AM05 gives Ta2Se3 in P21/m (+1.5% uniaxial strain along [100]) a calculated VBM–CBM gap of 0.00 eV.